Simulation summary

Q: What does r2SCAN+rVV10 give for C18H15Cl3O2 (P-1)?
A: The C 2p orbital occupancy per atom is 2.7, the centre of gravity of the occupied C 2p states with respect to the top of the valence band is -4.70 eV, the H 1s orbital occupancy per atom is 0.7, the centre of gravity of the occupied H 1s states with respect to the top of the valence band is -5.67 eV, the O 2p orbital occupancy per atom is 4.2 and the centre of gravity of the occupied O 2p states with respect to the top of the valence band is -5.31 eV.

Task: estimate the r²SCAN result for the Ti-Mo-Al compound Ti6MoAl3 (No. 11).
Answer: Ti 3d orbital occupancy per atom 2.9, titanium 3d band centre (filled states only, Fermi level at zero) -1.42 eV, Mo 4d orbital occupancy per atom 5.5, molybdenum 4d band centre (filled states only, Fermi level at zero) -1.79 eV, Al 3p orbital occupancy per atom 2.5 and aluminum 3p band centre (filled states only, Fermi level at zero) -2.59 eV